DFT results

amorphous InGaZnO4 (a-InGaZnO4), O atom (bonded to 2 In and 1 Ga; 2.82 Å from the defect) at interstitial H (charge -1; as H on metal; nearest metals Ga at 1.6 Å, Zn at 2.9 Å, Ga at 3.2 Å, In at 3.2 Å and Ga at 3.3 Å) | r2SCAN (remark: such values missed their lab check; a learned potential made the glass; usually not the lowest form at this charge) | C_Q(¹⁷O) 3.76 MHz | EFG tensor asymmetry 0.56